- a-InGaZnO4, O atom (bonded to 1 In, 1 Ga and 2 Zn; 2.80 Å from the defect) at an O vacancy holding two H (charge +2; as one H on metal and a hydroxyl; the missing O was bonded to 2 In, 1 Ga and 1 Zn; nearest metals In at 2.0 Å, Zn at 2.1 Å, Ga at 2.3 Å, In at 2.8 Å and Zn at 3.2 Å): r2SCAN meta-GGA (remark: such values missed their lab check; a learned potential made the glass; the sign means little, as η is near 1) ¹⁷O quadrupolar coupling constant C_Q 2.26 MHz, asymmetry parameter η of the electric field gradient tensor 0.98